With DFT-PBEsol, we obtain for tantalum carbide (P63mc) a lattice constant a of 3.399 Å, a lattice constant c of 10.98 Å, a density of 11.67 g/cm³, a mean distance to the nearest neighbour of 2.064 Å and a shortest distance between two atoms of 2.055 Å. As measured, TaC (fcc, Fm-3m) has a density of 14.5 g/cm³.
Calculations on Ni2Al5 (C2/m) with DFT (LDA) (remark: doubtful: it includes the strain energy of another functional's geometry) yield a formation energy of -0.3 eV per atom.